Computed values

Compound  System  Functional  Calculated lowest direct bandgap [eV]  E(ε) − E(0) [meV atom⁻¹]  Uniaxial normal stress (compression negative) [GPa]
stannite-type Cu2CdSiTe4  uniaxially strained by -2% along [100]  HSE06  1.288  1.439  -0.799